diamond (carbon), Mo_C defect, charge 0, spin 1, about Td symmetry, nucleus: C with 4 C at 1.53 to 1.55 Å, 4.38 Å from the atom with the most spin, mean of 12 alike by DD-PBE0 on HSE06 geometries → ¹³C Fermi contact term a 0.69 MHz, ¹³C anisotropic hyperfine parameter b (A∥ = a + 2b) 0.22 MHz, spin-up minus spin-down electron count in the atom's Voronoi cell 0.000 electrons
4H-carborundum, Mg_Si–Mg_Si center, 4H polytype, charge +1, spin 5/2, on the hexagonal site of Si and the quasi-cubic site of Si, about Cs symmetry, nucleus: C with 4 Si at 1.88 to 1.89 Å, 5.58 Å from the atom with the most spin, mean of 2 alike by DD-PBE0 on HSE06 geometries → ¹³C Fermi contact term a 2.65 MHz, ¹³C anisotropic hyperfine parameter b (A∥ = a + 2b) 2.01 MHz, spin-up minus spin-down electron count in the atom's Voronoi cell 0.106 electrons